We ran transition-state theory on ωB97M-V//r²SCAN+rVV10 on the reaction O-H* + Si2Cl6 → O-Si(SiCl3)Cl2* + HCl on amorphous SiO2 surface with an OH density of 4.1 nm⁻² (supercell area 1.45 nm², p_gas = 10 Pa) (remark: not checked against measurements; one patch of a glass that a learned potential made; the slab has a lower form) and found that its activation energy from the local Arrhenius slope for gaseous product desorption at 250 °C is 0.25 eV and its log10 of the desorption rate constant of the gaseous product in s⁻¹ at 250 °C is 12.8.